Computed values

Q: What does PET-OMAD-S (machine-learned potential) give for YNiSb (space group F-43m) (+1.2% biaxial strain in the (001) plane)?
A: The energy difference ΔE with respect to the unstrained lattice is 3.963 meV atom⁻¹ and the half-trace of the in-plane stress tensor (compression negative) is 2.511 GPa.

Task: estimate the GFN1-xTB (tight binding) result for CuAu-ordered InGaP2 (space group P-4m2) ((001) biaxial strain, ε∥ = +2%, ε⊥ = 0).
Answer: energy difference ΔE with respect to the unstrained lattice 9.008 meV atom⁻¹ and half-trace of the in-plane stress tensor (compression negative) 2.867 GPa

Task: estimate the PBE+D4 result for wurtzite AlN (space group P63mc) (biaxial ε∥ = -1%, (0001) plane).
Answer: energy difference ΔE with respect to the unstrained lattice 3.180 meV atom⁻¹ and half-trace of the in-plane stress tensor (compression negative) -4.831 GPa

Task: estimate the PBEsol+D3 result for GaBP2 (space group P3m1) (biaxial ε∥ = +2%, (0001) plane).
Answer: energy difference ΔE with respect to the unstrained lattice 9.378 meV atom⁻¹ and half-trace of the in-plane stress tensor (compression negative) 4.681 GPa

Q: What does Tersoff (force field) give for ZnO (space group F-43m) ((001) biaxial strain, ε∥ = +2.4%, ε⊥ = 0)?
A: The energy difference ΔE with respect to the unstrained lattice is 12.56 meV atom⁻¹ and the half-trace of the in-plane stress tensor (compression negative) is 6.725 GPa.

Task: estimate the MACE-MPA-0 (machine-learned potential) result for Cd2SSe (space group P-4m2) ((001) biaxial strain, ε∥ = -2.4%, ε⊥ = 0).
Answer: energy difference ΔE with respect to the unstrained lattice 9.995 meV atom⁻¹ and half-trace of the in-plane stress tensor (compression negative) -2.490 GPa

Q: What does DFT (PBEsol) give for chalcopyrite NaPN2 (space group I-42d) (+3% biaxial strain in the (001) plane)?
A: The energy difference ΔE with respect to the unstrained lattice is 12.27 meV atom⁻¹ and the half-trace of the in-plane stress tensor (compression negative) is 6.031 GPa.

Q: What does PET-MAD-S 1.6 (machine-learned potential) give for BeZnSe2 (space group R3m) (biaxial ε∥ = +0.5%, (0001) plane)?
A: The energy difference ΔE with respect to the unstrained lattice is 0.451 meV atom⁻¹ and the half-trace of the in-plane stress tensor (compression negative) is 0.719 GPa.

Task: estimate the rev-vdW-DF2 result for GaAlP2 (space group P3m1) (biaxial ε∥ = +2%, (0001) plane).
Answer: energy difference ΔE with respect to the unstrained lattice 9.253 meV atom⁻¹ and half-trace of the in-plane stress tensor (compression negative) 3.557 GPa

Q: What does DFT (PBE) give for rock-salt LiF (uniaxially strained by +3% along [001], zero transverse strain)?
A: The energy difference ΔE with respect to the unstrained lattice is 2.292 meV atom⁻¹ and the uniaxial tensile stress (negative in compression) is 2.743 GPa.

Task: estimate the PET-MAD-S 1.6 (machine-learned potential) result for CuAu-ordered GaAlAs2 (space group P-4m2) (+2.4% biaxial strain in the (110) plane, other dimensions held).
Answer: energy difference ΔE with respect to the unstrained lattice 11.94 meV atom⁻¹ and half-trace of the in-plane stress tensor (compression negative) 3.357 GPa

Q: What does MACE-MPA-0 (machine-learned potential) give for IrO2 (space group P42/mnm) ((100) biaxial strain, ε∥ = -2.25%, ε⊥ = 0)?
A: The energy difference ΔE with respect to the unstrained lattice is 21.22 meV atom⁻¹ and the half-trace of the in-plane stress tensor (compression negative) is -14.10 GPa.